First-principles data

ZrSi2(021) (Cmcm) on top of BaMgF4(010) (Cmc21) was studied in r2SCAN+rVV10, where its shortest distance across equals 2.48 Å and its interface dipole equals 0.64 eV.

TaRu(101) (P4/mmm) on top of CaSc2O4(001) (Pnma) was studied in r2SCAN+rVV10, where its shortest distance across equals 2.11 Å and its interface dipole equals 2.49 eV.

Within r2SCAN+rVV10, SrTiO3(100) (Pm-3m) on top of Ge(100) (Fd-3m) is found to have a shortest distance across of 1.99 Å and an interface dipole of -0.67 eV.

Ta2GaC(0001) (P63/mmc) on top of Li2CN2(101) (I4/mmm) was studied in r2SCAN+rVV10, where its shortest distance across equals 2.24 Å and its interface dipole equals 2.81 eV.

TiAl3(112) (I4/mmm) on top of Ba4As2O(001) (I4/mmm) was studied in r2SCAN+rVV10, where its shortest distance across equals 2.77 Å and its interface dipole equals 2.02 eV.

Sr2Nb5O9(001) (P4/mmm) on top of GeO2(100) (P42/mnm) was studied in r2SCAN+rVV10, where its shortest distance across equals 2.41 Å and its interface dipole equals -4.82 eV.

NbAs2(001) (C2/m) on top of HfGeTe4(010) (Cmc21) was studied in r2SCAN+rVV10, where its shortest distance across equals 2.67 Å and its interface dipole equals -0.38 eV.

Within r2SCAN+rVV10, V2AlC(0001) (P63/mmc) on top of MoSe2(0001) (P63/mmc) is found to have a shortest distance across of 2.41 Å and an interface dipole of 0.37 eV.

Within r2SCAN+rVV10, W5Si3(101) (I4/mcm) on top of Nb2O5(100) (C2/c) is found to have a shortest distance across of 1.73 Å and an interface dipole of -0.47 eV.

Fe4N(100) (Pm-3m) on top of Sb2S3(100) (Pnma) was studied in r2SCAN+rVV10, where its shortest distance across equals 2.22 Å and its interface dipole equals 0.08 eV.

R-3m NaTlO2(10-14) on Fd-3m Si(111) was studied in r2SCAN+rVV10, where its shortest distance across equals 1.60 Å.

Within r2SCAN+rVV10, ZrGe(110) (Pnma) on top of LiBr(100) (Fm-3m) is found to have a shortest distance across of 2.83 Å and an interface dipole of 0.37 eV.

MnAl(001) (P4/mmm) on top of InP(100) (F-43m) was studied in r2SCAN+rVV10, where its shortest distance across equals 2.34 Å and its interface dipole equals -0.29 eV.

Within r2SCAN+rVV10, TaIr3(100) (Pm-3m) on top of TmOI(001) (P4/nmm) is found to have a shortest distance across of 2.88 Å and an interface dipole of 1.21 eV.

NbSe2(0001) (P63/mmc) on top of Ta2O5(111) (C2/c) was studied in r2SCAN+rVV10, where its shortest distance across equals 2.92 Å and its interface dipole equals -0.23 eV.

Within r2SCAN+rVV10, VRh3(110) (Pm-3m) on top of BN(110) (F-43m) is found to have a shortest distance across of 2.09 Å and an interface dipole of -1.34 eV.